* GaGeS (space group R-3m): r2SCAN+rVV10 formation energy -0.47 eV/atom
* NaAuCd4As2 (space group R-3m): r²SCAN formation energy -0.31 eV/atom